Simulation summary

Crystal; Symmetry; experiment; Functional; Remark; ΔEf [eV atom⁻¹]
ordered ScTiSi₀.₅Ge₀.₅; Imma; -; optB86b-vdW; -; -0.7
tantalum hafnium molybdenum sulfide (TaHfMoS₆); P3m1; -; rVV10; -; -1.2
beryllium zinc telluride (BeZn₂Te₃); Cmc2₁; -; r2SCAN+D3(BJ)-ATM; -; -0.5
HfS2Cl2; P-1; -; DFT-r2SCAN; doubtful: it includes the strain energy of another functional's geometry; -1.6
ordered HgSe₀.₁₂₅Te₀.₈₇₅; P4̄2m; -; DFT-r2SCAN; -; -0.2
Mg₂PbSiAs₄; I4̄; -; r2SCAN+SOC; -; -0.3
Mg2Si3; Pnnm; -; rev-vdW-DF2; doubtful: the cell isn't fully relaxed; 0.3
Ta4As5P3; P1; -; GAM; -; -0.2
ordered Ba₅Mg₀.₅Cd₀.₅; I4/mmm; -; DFT-PBEsol; -; 0.0
HfSc₃Co₂ intermetallic; Fmm2; -; DFT-PBEsol; -; -0.3
Pd₂FeAu intermetallic; P4/mmm; -; PET-OMat-S (machine-learned potential); -; -0.1
NbPd₃ intermetallic; P6₃/mmc; -; WC; doubtful: it includes the strain energy of another functional's geometry; -0.4
HfPtSi; F-43m; -; SCAN; -; -1.3
YCo2Sn; Fm-3m; -; DFT-PBEsol; -; -0.3
CsGeSb; P3m1; -; DFT-r2SCAN; -; -0.3
TiV5; P-3m1; -; DFT-HSE06; -; 0.1
Zr₂Ru intermetallic; I4/mmm; -; DFT-r2SCAN; -; -0.4
NbRh₂Al intermetallic; Fm3̄m; -; RPA@r2SCAN; -; -0.6
MgSiP2; Cm; -; TPSS; doubtful: it includes the strain energy of another functional's geometry; -0.4
Au₅In intermetallic; P6̄m2; -; DFT-PBEsol; -; 0.0
indium gallium aluminum antimonide (In₃Ga₃AlSb₇); R3m; -; PET-MAD-S 1.6 (machine-learned potential); -; -0.2
monoclinic hafnium oxide; P2₁/c; formation enthalpy = -1144.7 kJ/mol (monoclinic, 298 K); r2SCAN+D3(BJ); doubtful: it includes the strain energy of another functional's geometry; -3.8
SrPdSn₃ intermetallic; I4mm; -; PET-OMat-S (machine-learned potential); -; -0.6
Hf₂Ru intermetallic; P4/mmm; -; DFT (LDA); -; -0.5
Cs2NaInI4; P2/m; -; DFT (LDA); doubtful: it includes the strain energy of another functional's geometry; -1.4
ordered CdS₀.₄Se₀.₂Te₀.₄; R3m; -; PET-OMat-S (machine-learned potential); -; -0.5
strontium nickel aluminum germanide (SrNiAlGe₂); I4mm; -; AM05; -; -0.4
TaW₆ intermetallic; R3̄m; -; DFT-PBEsol; -; -0.1
molybdenum vanadium selenide (MoVSe₄); P6̄m2; -; RPA@PBEsol; doubtful: it includes the strain energy of another functional's geometry; -0.8
ScTi5; P-62m; -; LAK; -; 0.0
Hf₃NbC₂N₂; P6̄m2; -; DFT-r2SCAN; -; -1.2
Cs₂SCl₄IBr; I4mm; -; DFT-r2SCAN; -; -1.1